DFT results

Task: estimate the PET-OMAD-S (machine-learned potential) result for a neutral Pd_Pt center (site 2 of 2) in monoclinic platinum palladium nickel silicide PtPd₂NiSi₄ (Pm) (32-site supercell, all Δμ = 0 relative to the elemental phases).
Answer: defect formation enthalpy ΔHf 0.25 eV

Task: estimate the GGA-PBEsol result for a neutral V_Se center in tetragonal HfSiSe (P4/nmm) ((001) biaxial strain ε = -1%, 24-atom cell, relative to the pure elements).
Answer: defect formation enthalpy ΔHf 3.48 eV

Q: What does GGA-PBE give for a neutral V_Mg center in normal spinel MgAl₂O₄ (28-site supercell, all Δμ = 0 relative to the elemental phases)?
A: The defect formation enthalpy ΔHf is 8.54 eV.

Task: estimate the GGA-PBEsol result for a neutral V_Ge center in argutite (GeO₂) (24-atom cell, Ge-rich growth conditions).
Answer: defect formation enthalpy ΔHf 11.63 eV

Task: estimate the PBE+D3(BJ) result for a neutral V_Rb center in cubic ordered Cs₀.₂₅Rb₀.₇₅H (Pm3̄m) (32-site supercell, all Δμ = 0 relative to the elemental phases) (remark: doubtful: it includes the strain energy of another functional's geometry).
Answer: defect formation enthalpy ΔHf 3.04 eV

Q: What does GGA-PBEsol give for a neutral Vac_O center (2-fold site) in orthorhombic magnesium vanadium oxide MgV₂O₆ (Amm2) (36-site supercell, all Δμ = 0 relative to the elemental phases)?
A: The defect formation enthalpy ΔHf is 4.78 eV.

Task: estimate the r²SCAN result for a neutral V_S center (site 1 of 4) in orthorhombic ordered W₀.₇₅Mo₀.₂₅S₂ (Pmm2) (24-site supercell, all Δμ = 0 relative to the elemental phases) (remark: doubtful: it includes the strain energy of another functional's geometry).
Answer: defect formation enthalpy ΔHf 3.09 eV

Task: estimate the GGA-PBE result for a neutral Ta-on-Ti antisite (site 2 of 2) in TaTi3N4 (P-3m1) (32-atom cell, from the pure elements).
Answer: defect formation enthalpy ΔHf 1.41 eV